DFT results

Within transition-state theory on r2SCAN+rVV10, the reaction Ru(tmm)(CO)3 → C7H5O3Ru* + H* (by C-H scission; Ru(tmm)(CO)3 = tricarbonyl(trimethylenemethane)ruthenium) at a full inhibitor layer of 1,3-diisopropylimidazol-2-ylidene (bound by IiPr → C9H15N2* + ½ H2; 1.9 per nm²), less one molecule per cell, on clean ruthenium (0001) surface (1.57 nm² slab cell, gas phase at 10 Pa) (remark: not checked against measurements; other bonds change too; with estimated vibrations) is found to have a log10 of the attempt frequency for reaction from the adsorbed state in s⁻¹ at 250 °C of 13.1 and a log10 of the rate constant from the adsorbed state in s⁻¹ at 250 °C of 11.7.